Calculated properties

compound, theory, remark, nearest Cu neighbor distance in the transition-state geometry of the most favorable hop [Å], "Δz from the clean surface's topmost atom, at the saddle point of the hop with the lowest activation energy [Å]", net atomic charge from Bader analysis at the saddle of the easiest hop [e], "abs(ms) of the adatom from Hirshfeld partitioning, saddle point of the lowest-barrier hop [μ_B]"
a single W adatom on Cu(111) with Pt in a quarter of its top layer, r2SCAN+rVV10, the added element's arrangement is assumed, 2.32, 1.62, 0.57, 2.86